First-principles data

the LaScO3/CaSnO3 heterojunction, (001) orientation, at the in-plane lattice constant of NdScO3 was studied in a dielectric-dependent hybrid + spin-orbit coupling (remark: this method failed a lab check: barrier for electrons), where its conduction band discontinuity ΔEc (positive if higher in CaSnO3) equals -2.27 eV.

Within HSE06 + spin-orbit coupling, the InAs1−xSbx (x = 0.1875)/AlAs1−xSbx (x = 0.625) heterojunction, (001) orientation, at the in-plane lattice constant of In0.9375Al0.0625As is found to have a conduction band discontinuity ΔEc (positive if higher in AlAs0.375Sb0.625) of 1.08 eV, a valence band discontinuity ΔEv (positive if higher in InAs0.8125Sb0.1875) of 0.199 eV, a theoretical Eg(InAs0.8125Sb0.1875) of 0.112 eV and a theoretical Eg(AlAs0.375Sb0.625) of 1.39 eV.